Computed values

When the Al2GaP2As(11-20) surface (space group P3m1, No. 156) (slab thickness = 5.9 Å) is calculated with MACE-MPA-0+D3(BJ) (machine-learned potential), the surface energy σ is 0.98 J m-2.